DFT results

Q: What does HSE06 ΔSCF on r2SCAN geometries give for a Ge–H defect pair (Ge_Al–Hᵢ) in α-aluminum oxide (charge 0, atom: Ge with 1 H at 1.48 Å and 6 O at 2.02 to 2.04 Å, part of the defect) (remark: such values missed their lab check)?
A: The ΔE_B(Ge 2p) relative to Ge_Al (q = +1) is -1.16 eV.